| compound | system | functional | remark | result |
|---|---|---|---|---|
| bare ruthenium(0001) | reaction Ru(cymene)(chd) → C16H21Ru* + H* (by C-H scission; Ru(cymene)(chd) = (1,3-cyclohexadiene)(p-cymene)ruthenium) at a full inhibitor layer of acetic acid (bound by AcOH → C2H3O2* + ½ H2; 7.6 per nm²), less one molecule per cell,, surface cell area 1.57 nm², p = 10 Pa | transition-state theory on r2SCAN+rVV10 | not checked against measurements; assumes that the H is carried off; with estimated vibrations | log10 of the net turnover frequency in s⁻¹ at 150 °C, neglecting competing reactions -11.6; log10 of the net turnover frequency in s⁻¹ at 250 °C, neglecting competing reactions -9.9; log10 of the net turnover frequency in s⁻¹ at 350 °C, neglecting competing reactions -8.8 |
| methylated a-SiO2 slab modeling SiOCH, bearing 2.8 Si-CH3 groups and 1.4 OH groups per nm² | reaction O-H* + TiBr4 → O-TiBr3* + HBr at a full inhibitor layer of (dimethylamino)trimethylsilane (bound by SiMe3(NMe2) + H* → SiC3H9* + C2H7N; 0.7 per nm²), surface cell area 1.45 nm², p = 10 Pa | transition-state theory on r2SCAN+rVV10 | not checked against measurements; one patch of a glass that a learned potential made; the slab may have a lower form; with estimated vibrations | log10 of the net turnover frequency in s⁻¹ at 250 °C, neglecting competing reactions -4.7; log10 of the net turnover frequency in s⁻¹ at 400 °C, neglecting competing reactions -3.7; log10 of the net turnover frequency in s⁻¹ at 550 °C, neglecting competing reactions -3.0 |
| bare tungsten(110) | reaction HfCp(NMe2)3 → C11H22HfN3* + H* (by C-H scission; HfCp(NMe2)3 = (cyclopentadienyl)tris(dimethylamido)hafnium) at a full inhibitor layer of benzaldehyde (bound by benzaldehyde → C7H5O* + ½ H2; 2.0 per nm²), less one molecule per cell,, surface cell area 1.48 nm², p = 10 Pa | transition-state theory on rev-vdW-DF2//r2SCAN+rVV10 | not checked against measurements; an unconfirmed saddle; with estimated vibrations | log10 of the net turnover frequency in s⁻¹ at 150 °C, neglecting competing reactions 4.1; log10 of the net turnover frequency in s⁻¹ at 250 °C, neglecting competing reactions 4.1; log10 of the net turnover frequency in s⁻¹ at 350 °C, neglecting competing reactions 4.0 |
| β-Si3N4(0001) with 6.0 OH and 6.0 NH per nm² | reaction [C4H12NSi]* + Ru(tmm)(CO)3 → [C4H12NSi]Ru(tmm)(CO)2* + CO (Ru(tmm)(CO)3 = tricarbonyl(trimethylenemethane)ruthenium) at a full inhibitor layer of bis(dimethylamino)dimethylsilane (bound by SiMe2(NMe2)2 + H* → SiC4H12N* + C2H7N; 2.0 per nm²), 1.50 nm² cell, gas at 10 Pa | transition-state theory on r2SCAN+rVV10 | not checked against measurements; an unconfirmed saddle; the slab has a lower form; with estimated vibrations | log10 of the net turnover frequency in s⁻¹ at 150 °C, neglecting competing reactions -19.2; log10 of the net turnover frequency in s⁻¹ at 250 °C, neglecting competing reactions -15.7; log10 of the net turnover frequency in s⁻¹ at 350 °C, neglecting competing reactions -13.3 |